formula & system & theory & remark & binding energy offset of the zirconium 3d5/2 photoemission peak from the substrate's own peak [eV] \\
\hline
monoclinic ZrO$_2$($\bar{1}$11) hydroxylated to 4.5 bridged OH groups/nm² & surface Zr atom (bonded to 6 O, and to O of the adsorbate; 1.7 Å below the adsorbate-free surface's top heavy atom) beside reacted BuPO3H2 (split into C4H10O3P (on Zr) and H (on O)), adsorbed at an areal density of 0.75/nm² & HSE06 ΔSCF on r²SCAN+rVV10 geometries & its lab check passed, but had no case like this; other products may be lower; less sure for a transition metal in a compound & 0.12 \\